DFT results

Compound	Symmetry	Case	Theory	Remark	Surface energy [J/m2]
CuInSn	F-43m	(110) surface, 13.4 Å film	DFT-PBEsol	-	0.69
YMnFeGe2	I-4m2	(100) surface, 7.8 Å film	DFT-PBEsol	-	1.95
(10-11) trigonal CaMg2P2O8 surface	P-3	3.8 Å thick	BEEF-vdW	doubtful: it includes the strain energy of another functional's geometry	0.58
(010) monoclinic Ba2SrWO6 surface	C2/m	6.0 Å thick	r2SCAN+D3(BJ)-ATM	-	0.98
(010) monoclinic PbGe2F6 surface	C2/m	6.9 Å thick	DFT (LDA)	doubtful: it includes the strain energy of another functional's geometry	0.10
(100) monoclinic Nb4Ru5Ni surface	C2/m	13.4 Å thick	DFT (LDA)	doubtful: it includes the strain energy of another functional's geometry	3.17
(110) tetragonal Hf2Au3 surface	I4/mmm	4.9 Å thick	hybrid DFT (HSE06)	doubtful: it includes the strain energy of another functional's geometry	1.39
AuAg4	R-3m	(10-11) surface, 7.4 Å film	vdW-DF-C09	doubtful: it includes the strain energy of another functional's geometry	1.53